First-principles data

## solid Co(C12H13)2 (C12H13 has SMILES Cc1cc2c(C)ccc(C)[c-]2c1), molecular solid crystallizing in P-1, primitive cell containing 1 formula unit
rev-vdW-DF2 results
remark: this method missed its lab check on differences between like compounds; this functional's sublimation energies depend on the pseudopotentials
magnitude of the static lattice energy (vibrations neglected): 126.6 kJ/mol
enthalpy of sublimation at 298 K, estimated as the static sublimation energy minus 2RT: 121.6 kJ/mol
cohesive energy of the crystal relative to unrelaxed molecules: 127.9 kJ/mol
intramolecular energy change on going from the crystal conformation to the relaxed gas-phase conformation: -1.3 kJ/mol

## solid W(C5H15N2Si)(NtBu)2Br (C5H15N2Si has SMILES CN(C)[N-][Si](C)(C)C), molecular crystal, space group P21/c, 4 formula units per primitive cell, an ordered model of a disordered crystal
rev-vdW-DF2 results
remark: this method missed its lab check on differences between like compounds; this functional's sublimation energies depend on the pseudopotentials
magnitude of the static lattice energy (vibrations neglected): 117.8 kJ/mol
enthalpy of sublimation at 298 K, estimated as the static sublimation energy minus 2RT: 112.8 kJ/mol
cohesive energy of the crystal relative to unrelaxed molecules: 123.0 kJ/mol
intramolecular energy change on going from the crystal conformation to the relaxed gas-phase conformation: -5.2 kJ/mol

## solid Ir(C5Me5)(C6H6), molecular crystal, space group P-1, 4 formula units per primitive cell
r2SCAN+rVV10//rev-vdW-DF2 results
remark: the same calculation in rev-vdW-DF2 missed its lab check on differences between like compounds
magnitude of the static lattice energy (vibrations neglected): 105.4 kJ/mol
enthalpy of sublimation at 298 K, estimated as the static sublimation energy minus 2RT: 100.4 kJ/mol

## the sublimation Ti2(C6H15NSi)2(NMe2)4(s) → Ti2(C6H15NSi)2(NMe2)4(g) (C6H15NSi has SMILES CC[Si]([N-2])(CC)CC), molecular crystal, space group P21/c, 2 formula units per primitive cell
r2SCAN-D4//rev-vdW-DF2 results
remark: the same calculation in rev-vdW-DF2 missed its lab check on differences between like compounds
magnitude of the static lattice energy (vibrations neglected): 130.9 kJ/mol
ΔH_sub(298 K): 129.2 kJ/mol
D4 dispersion correction to the static sublimation energy: 92.7 kJ/mol

## solid Ga(C11H24NOS)3 (C11H24NOS has SMILES CCN(CC)CC([O-])CSC(C)(C)C), P-1 phase, molecular solid, 2 formula units in each primitive cell
rev-vdW-DF2 results
remark: this method missed its lab check on differences between like compounds; this functional's sublimation energies depend on the pseudopotentials
magnitude of the static lattice energy (vibrations neglected): 213.2 kJ/mol
enthalpy of sublimation at 298 K, estimated as the static sublimation energy minus 2RT: 208.2 kJ/mol
cohesive energy of the crystal relative to unrelaxed molecules: 225.1 kJ/mol
intramolecular energy change on going from the crystal conformation to the relaxed gas-phase conformation: -11.9 kJ/mol

## solid Sn(C9H15N2Si)Cl3 (C9H15N2Si has SMILES Cc1cccc([N-][Si](C)(C)C)n1), molecular crystal, space group P-1, 4 formula units per primitive cell
r2SCAN+rVV10//rev-vdW-DF2 results
remark: the same calculation in rev-vdW-DF2 missed its lab check on differences between like compounds
magnitude of the static lattice energy (vibrations neglected): 120.6 kJ/mol
enthalpy of sublimation at 298 K, estimated as the static sublimation energy minus 2RT: 115.6 kJ/mol

## solid Ti(C11H19NSi)Cl2 (C11H19NSi has SMILES CC(C)(C)[N-][Si](C)(C)c1ccc[cH-]1), crystalline molecular solid, P-1, 2 formula units per primitive unit cell, crystallographic disorder removed in the model
PBE0-D4//rev-vdW-DF2 results
remark: the same calculation in rev-vdW-DF2 missed its lab check on differences between like compounds
magnitude of the static lattice energy (vibrations neglected): 96.9 kJ/mol
enthalpy of sublimation at 298 K, estimated as the static sublimation energy minus 2RT: 91.9 kJ/mol
D4 dispersion correction to the static sublimation energy: 95.3 kJ/mol

## solid C2H8OSi (SMILES COC[SiH3]), molecular crystal, space group Pna21, 8 formula units per primitive cell
rev-vdW-DF2 results
remark: this method missed its lab check on differences between like compounds; this functional's sublimation energies depend on the pseudopotentials
magnitude of the static lattice energy (vibrations neglected): 48.9 kJ/mol
enthalpy of sublimation at 298 K, estimated as the static sublimation energy minus 2RT: 43.9 kJ/mol
cohesive energy of the crystal relative to unrelaxed molecules: 49.8 kJ/mol
intramolecular energy change on going from the crystal conformation to the relaxed gas-phase conformation: -0.9 kJ/mol

## the sublimation 1/2 Zn2(C11H17)2(s) → ZnC11H17(g) (C11H17 has SMILES CCc1c(C)c(C)[c-](C)c1C), molecular crystal, space group P-1, 2 formula units per primitive cell
r2SCAN-D4//rev-vdW-DF2 results
remark: the same calculation in rev-vdW-DF2 missed its lab check on differences between like compounds
magnitude of the static lattice energy (vibrations neglected): 228.3 kJ/mol
enthalpy of sublimation at 298 K, estimated as the static sublimation energy minus 2RT: 223.3 kJ/mol

## solid C9H27Ge3P (SMILES [CH3][Ge]([CH3])([CH3])[P]([Ge]([CH3])([CH3])[CH3])[Ge]([CH3])([CH3])[CH3]), molecular solid, P21/c, 4 f.u. per primitive cell, assumed isostructural with the silicon analogue
rev-vdW-DF2 results
remark: this method missed its lab check on differences between like compounds; this functional's sublimation energies depend on the pseudopotentials
magnitude of the static lattice energy (vibrations neglected): 92.1 kJ/mol
enthalpy of sublimation at 298 K, estimated as the static sublimation energy minus 2RT: 87.1 kJ/mol
cohesive energy of the crystal relative to unrelaxed molecules: 94.4 kJ/mol
intramolecular energy change on going from the crystal conformation to the relaxed gas-phase conformation: -2.3 kJ/mol

## solid Ru(C5H4SiMe3)2 (C5H4SiMe3 has SMILES C[Si](C)(C)c1cc[cH-]c1), molecular crystal, space group P21/c, 2 formula units per primitive cell, hypothetical packing copied from the Fe analogue
r2SCAN+rVV10//rev-vdW-DF2 results
remark: the same calculation in rev-vdW-DF2 missed its lab check on differences between like compounds
magnitude of the static lattice energy (vibrations neglected): 128.9 kJ/mol
enthalpy of sublimation at 298 K, estimated as the static sublimation energy minus 2RT: 124.0 kJ/mol

## solid Ga(C11H22N3Si2)(Me)2 (C11H22N3Si2 has SMILES C[Si](C)(C)[N-]c1cccc(N[Si](C)(C)C)n1), molecular solid, P21/c, 4 f.u. per primitive cell, assumed isostructural with the aluminum analogue
r2SCAN-D4//rev-vdW-DF2 results
remark: the same calculation in rev-vdW-DF2 missed its lab check on differences between like compounds
magnitude of the static lattice energy (vibrations neglected): 110.5 kJ/mol
enthalpy of sublimation at 298 K, estimated as the static sublimation energy minus 2RT: 105.5 kJ/mol
D4 dispersion correction to the static sublimation energy: 76.2 kJ/mol

## sublimation Ga2(OtBu)6(s) → Ga2(OtBu)6(g), molecular crystal, space group P-1, 1 formula unit per primitive cell, hypothetical packing copied from the In analogue, an ordered model of a disordered crystal
rev-vdW-DF2 results
remark: this method missed its lab check on differences between like compounds; this functional's sublimation energies depend on the pseudopotentials
magnitude of the static lattice energy (vibrations neglected): 144.5 kJ/mol
ΔH_sub(298 K): 141.1 kJ/mol
cohesive energy of the crystal relative to unrelaxed molecules: 149.6 kJ/mol
intramolecular energy change on going from the crystal conformation to the relaxed gas-phase conformation: -5.2 kJ/mol

## solid Ta(NtBu)(NMe2)3, disordered molecular solid treated as ordered, R-3 symmetry, primitive cell of 2 formula units, packing assumed from the corresponding niobium compound
PBE0-D4//rev-vdW-DF2 results
remark: the same calculation in rev-vdW-DF2 missed its lab check on differences between like compounds
magnitude of the static lattice energy (vibrations neglected): 84.9 kJ/mol
ΔH_sub(298 K): 80.2 kJ/mol
D4 dispersion correction to the static sublimation energy: 94.2 kJ/mol

## solid C12H26Br2N2Si (SMILES CC1C(C)N(C(C)(C)C)[Si](Br)(Br)N1C(C)(C)C), molecular crystal, space group P21/c, 4 formula units per primitive cell, an ordered model of a disordered crystal
r2SCAN+rVV10//rev-vdW-DF2 results
remark: the same calculation in rev-vdW-DF2 missed its lab check on differences between like compounds
magnitude of the static lattice energy (vibrations neglected): 101.5 kJ/mol
enthalpy of sublimation at 298 K, estimated as the static sublimation energy minus 2RT: 96.5 kJ/mol

## solid W(C2HF2N)(CO)5 (C2HF2N has SMILES [C-]#[N+]C(F)F), molecular solid, P-1, 2 f.u. per primitive cell, assumed isostructural with the chromium analogue
r2SCAN+rVV10//rev-vdW-DF2 results
remark: the same calculation in rev-vdW-DF2 missed its lab check on differences between like compounds
magnitude of the static lattice energy (vibrations neglected): 109.9 kJ/mol
ΔH_sub(298 K): 104.2 kJ/mol

## solid Rh2(C14H18)(CO)4 (C14H18 has SMILES CC1=C(C)C2=C(C)C(C)=C(C)C2=C1C), P21/c phase, molecular solid, 4 formula units in each primitive cell
r2SCAN-D4//rev-vdW-DF2 results
remark: the same calculation in rev-vdW-DF2 missed its lab check on differences between like compounds
magnitude of the static lattice energy (vibrations neglected): 117.6 kJ/mol
enthalpy of sublimation at 298 K, estimated as the static sublimation energy minus 2RT: 112.7 kJ/mol
D4 dispersion correction to the static sublimation energy: 75.2 kJ/mol

## solid Ga(dmap)2(Me), molecular crystal, space group P-1, 2 formula units per primitive cell
r2SCAN-D4//rev-vdW-DF2 results
remark: the same calculation in rev-vdW-DF2 missed its lab check on differences between like compounds
magnitude of the static lattice energy (vibrations neglected): 101.1 kJ/mol
ΔH_sub(298 K): 96.1 kJ/mol
D4 dispersion correction to the static sublimation energy: 63.0 kJ/mol

## 1/2 Re2(CO)10(s) → ReC5O5(g), C2/c phase, molecular solid, 2 formula units in each primitive cell
r2SCAN+rVV10//rev-vdW-DF2 results
remark: the same calculation in rev-vdW-DF2 missed its lab check on differences between like compounds
magnitude of the static lattice energy (vibrations neglected): 167.0 kJ/mol
ΔH_sub(298 K): 161.0 kJ/mol

## the sublimation 2 ZnCl2(s) → Zn2Cl4(g), framework structure, space group P21/c, 12 formula units per primitive cell
PBE0-D4//rev-vdW-DF2 results
remark: the same calculation in rev-vdW-DF2 missed its lab check on differences between like compounds
magnitude of the static lattice energy (vibrations neglected): 207.0 kJ/mol
ΔH_sub(298 K): 202.1 kJ/mol

## sublimation Cu2(C9H19N2O)2(s) → Cu2(C9H19N2O)2(g) (C9H19N2O has SMILES CCOC(=NC(C)C)[N-]C(C)C), P21/c phase, molecular solid, 2 formula units in each primitive cell
r2SCAN+rVV10//rev-vdW-DF2 results
remark: the same calculation in rev-vdW-DF2 missed its lab check on differences between like compounds
magnitude of the static lattice energy (vibrations neglected): 161.7 kJ/mol
ΔH_sub(298 K): 157.6 kJ/mol

## solid In(Me)3, molecular crystal, space group R3
r2SCAN-D4//rev-vdW-DF2 results
remark: the same calculation in rev-vdW-DF2 missed its lab check on differences between like compounds
magnitude of the static lattice energy (vibrations neglected): 73.6 kJ/mol
ΔH_sub(298 K): 65.7 kJ/mol
D4 dispersion correction to the static sublimation energy: 23.5 kJ/mol

## solid Al(C2H6Te)Cl3 (C2H6Te has SMILES C[Te]C), molecular crystal, space group Pbcm, 4 formula units per primitive cell
r2SCAN-D4//rev-vdW-DF2 results
remark: the same calculation in rev-vdW-DF2 missed its lab check on differences between like compounds
magnitude of the static lattice energy (vibrations neglected): 95.9 kJ/mol
ΔH_sub(298 K): 90.3 kJ/mol
D4 dispersion correction to the static sublimation energy: 42.8 kJ/mol

## the sublimation 1/3 Cu3(C5ClF6N2)3(s) → CuC5ClF6N2(g) (C5ClF6N2 has SMILES FC(F)(F)c1n[n-]c(C(F)(F)F)c1Cl), molecular crystal, space group P-1, 2 formula units per primitive cell, an ordered model of a disordered crystal
r2SCAN+rVV10//rev-vdW-DF2 results
remark: the same calculation in rev-vdW-DF2 missed its lab check on differences between like compounds
magnitude of the static lattice energy (vibrations neglected): 331.7 kJ/mol
enthalpy of sublimation at 298 K, estimated as the static sublimation energy minus 2RT: 326.7 kJ/mol

## sublimation Cu(O2CtBu)(s) → Cu(O2CtBu)(g), polymeric chains, space group P-1, 10 formula units in the primitive cell
PBE0-D4//rev-vdW-DF2 results
remark: the same calculation in rev-vdW-DF2 missed its lab check on differences between like compounds
magnitude of the static lattice energy (vibrations neglected): 259.4 kJ/mol
enthalpy of sublimation at 298 K, estimated as the static sublimation energy minus 2RT: 254.5 kJ/mol
D4 dispersion correction to the static sublimation energy: 69.3 kJ/mol

## solid Ti(O2CtBu)3(OtBu), molecular crystal structure, sp. gr. P21, primitive cell containing 2 f.u.
PBE0-D4//rev-vdW-DF2 results
remark: the same calculation in rev-vdW-DF2 missed its lab check on differences between like compounds
magnitude of the static lattice energy (vibrations neglected): 116.2 kJ/mol
enthalpy of sublimation at 298 K, estimated as the static sublimation energy minus 2RT: 111.2 kJ/mol
D4 dispersion correction to the static sublimation energy: 125.6 kJ/mol

## the sublimation Ga3(C6H14Sb)3(Me)6(s) → Ga3(C6H14Sb)3(Me)6(g) (C6H14Sb has SMILES C[CH](C)[Sb-][CH](C)C), molecular crystal, space group P21/c, 4 formula units per primitive cell
r2SCAN-D4//rev-vdW-DF2 results
remark: the same calculation in rev-vdW-DF2 missed its lab check on differences between like compounds
magnitude of the static lattice energy (vibrations neglected): 142.7 kJ/mol
enthalpy of sublimation at 298 K, estimated as the static sublimation energy minus 2RT: 137.7 kJ/mol
D4 dispersion correction to the static sublimation energy: 107.2 kJ/mol

## sublimation 1/2 Zr2(NMe2)8(s) → ZrC8H24N4(g), molecular solid, C2/c, 2 f.u. per primitive cell, assumed isostructural with the hafnium analogue
rev-vdW-DF2 results
remark: this method missed its lab check on differences between like compounds; this functional's sublimation energies depend on the pseudopotentials
magnitude of the static lattice energy (vibrations neglected): 106.9 kJ/mol
ΔH_sub(298 K): 100.7 kJ/mol

## solid Ti(C8H13O3)2(OiPr)2 (C8H13O3 has SMILES CC([O-])=CC(=O)OC(C)(C)C), molecular crystal, space group C2/c, 2 formula units per primitive cell, hypothetical packing copied from the Zr analogue, an ordered model of a disordered crystal
rev-vdW-DF2 results
remark: this method missed its lab check on differences between like compounds; this functional's sublimation energies depend on the pseudopotentials
magnitude of the static lattice energy (vibrations neglected): 129.8 kJ/mol
enthalpy of sublimation at 298 K, estimated as the static sublimation energy minus 2RT: 124.9 kJ/mol
cohesive energy of the crystal relative to unrelaxed molecules: 150.5 kJ/mol
intramolecular energy change on going from the crystal conformation to the relaxed gas-phase conformation: -20.7 kJ/mol

## AsCl3 as a crystalline solid, molecular crystal structure, sp. gr. P212121, primitive cell containing 4 f.u.
PBE0-D4//rev-vdW-DF2 results
remark: the same calculation in rev-vdW-DF2 missed its lab check on differences between like compounds
magnitude of the static lattice energy (vibrations neglected): 59.7 kJ/mol
ΔH_sub(298 K): 54.8 kJ/mol
D4 dispersion correction to the static sublimation energy: 62.7 kJ/mol

## sublimation Ga2(C7H10F6NO2)2(Me)4(s) → Ga2(C7H10F6NO2)2(Me)4(g) (C7H10F6NO2 has SMILES COCCNCC([O-])(C(F)(F)F)C(F)(F)F), molecular solid, P21/c, 2 f.u. per primitive cell, assumed isostructural with the indium analogue
rev-vdW-DF2 results
remark: this method missed its lab check on differences between like compounds; the molecule's bonds changed as the crystal relaxed, so its structure may be wrong; the molecule's bonding changes as it leaves the crystal; this functional's sublimation energies depend on the pseudopotentials
magnitude of the static lattice energy (vibrations neglected): 172.1 kJ/mol
enthalpy of sublimation at 298 K, estimated as the static sublimation energy minus 2RT: 167.2 kJ/mol
cohesive energy of the crystal relative to unrelaxed molecules: 181.7 kJ/mol
intramolecular energy change on going from the crystal conformation to the relaxed gas-phase conformation: -9.6 kJ/mol

## solid Al(CH2tBu)2(acac) (CH2tBu has SMILES CC(C)(C)[CH2-]), molecular solid, P-1, 2 f.u. per primitive cell, assumed isostructural with the indium analogue
rev-vdW-DF2 results
remark: this method missed its lab check on differences between like compounds; this functional's sublimation energies depend on the pseudopotentials
magnitude of the static lattice energy (vibrations neglected): 111.4 kJ/mol
enthalpy of sublimation at 298 K, estimated as the static sublimation energy minus 2RT: 106.5 kJ/mol
cohesive energy of the crystal relative to unrelaxed molecules: 114.3 kJ/mol
intramolecular energy change on going from the crystal conformation to the relaxed gas-phase conformation: -2.9 kJ/mol